DFT results

Ti3SiC2(10-12) (P63/mmc)/Cr(100) (Im-3m) by r²SCAN+rVV10 => interfacial work of separation 3.41 J m⁻², shortest interatomic distance across the interface 2.01 angstrom, contact potential Vc 0.89 eV
HfS3(001) (P21/m)/LiF(100) (Fm-3m) by r²SCAN+rVV10 => interfacial work of separation 0.25 J m⁻², shortest interatomic distance across the interface 3.17 angstrom, dipole potential step across the interface -0.04 eV
Ga(010)/CoSi(001) (FeSi type) by r²SCAN+rVV10 => interfacial work of separation 2.44 J m⁻², Wad (capped at 2γ_metal) 2.44 J m⁻², equilibrium interfacial distance d0 1.87 angstrom
Ti3Al(10-10) (P63/mmc)/ZrTe5(010) (Cmcm) by r²SCAN+rVV10 => interfacial work of separation 1.95 J m⁻², shortest interatomic distance across the interface 2.59 angstrom, contact potential Vc -0.82 eV
OsP2(101) (Pnnm)/LiI(100) (Fm-3m) by r²SCAN+rVV10 => interfacial work of separation 0.51 J m⁻², shortest interatomic distance across the interface 2.65 angstrom, dipole potential step across the interface 1.20 eV
Bi12GeO20(100) (I23)/GaN(100) (F-43m) by r²SCAN+rVV10 => interfacial work of separation 2.93 J m⁻², shortest interatomic distance across the interface 1.84 angstrom, dipole potential step across the interface -4.00 eV
bilayer MgB2Se6 by r²SCAN+rVV10 (remark: this method failed a lab check: work of separation) => work of adhesion 0.261 J m⁻²
CuSe2(010) (Pnnm)/InP(110) (F-43m) by r²SCAN+rVV10 (remark: this method failed a lab check: work of separation) => interfacial work of separation 0.52 J m⁻²